Simulation summary

At the HISS level, an O-vacancy defect near the HfO2(100) (orthorhombic)/SiO2 (amorphous) interface (5.8 Å into the orthorhombic HfO2 from interface 1, at a site bonded to 3 Hf) (remark: one site in one model; the same calculation in HSE06 missed its lab check) shows an E_t − E_V (+2/+1, o-HfO2) of 4.28 eV, an E_t − E_V (+1/0, o-HfO2) of 4.77 eV, an E_t − E_V (0/-1, o-HfO2) of 6.09 eV and an E_t − E_V (-1/-2, o-HfO2) of 6.12 eV.
At the DFT-HSE06 level, an O-vacancy defect near the HfO2(100) (orthorhombic)/Al2O3 (amorphous) interface (5.1 Å into the amorphous Al2O3 from interface 2, at a site bonded to 3 Al) (remark: one site in one model; a metastable level; this method missed its lab check) shows an E_t − E_V (+1/0, o-HfO2) of 3.24 eV, an adiabatic (+1/0) trap level below the orthorhombic HfO2 conduction band of 2.79 eV, an E_t − E_v (+1/0), a-Al2O3 of 2.89 eV and a CTL (+1/0) depth below the a-Al2O3 CBM of 2.55 eV.